Computed values

Task: estimate the LDA result for tetragonal SrMgSn3 intermetallic [#119].
Answer: density of states within about 0.2 eV of the Fermi energy 0.486 states/eV per atom

Task: estimate the HISS result for tetragonal La2AgAl7 intermetallic [#99] (remark: doubtful: the average over energy may be far from the value at the Fermi level itself, and can even change the other way).
Answer: density of states within about 0.2 eV of the Fermi energy 0.275 states/eV per atom